| compound | symmetry | system | theory | energy relative to the unstrained cell [meV/atom] | mean in-plane stress, positive in tension [GPa] |
|---|---|---|---|---|---|
| tetragonal Ba2ZrTiO6 | P4/mmm | -2% (110) biaxial strain | GGA-PBE | 12.33 | -6.955 |